First-principles data

[HSE06 hybrid DFT] corundum (Al2O3), Cu atom occupying an Al lattice site (Cu_Al), charge -1, spin 1/2, about C1 symmetry, nucleus: Al with 6 O at 1.84 to 2.00 Å, 2.77 Å from the atom with the most spin: quadrupole coupling eQVzz/h of ²⁷Al = 1.81 MHz, field-gradient asymmetry η = 0.53, net spin on the atom (in its Voronoi cell) = -0.001 electrons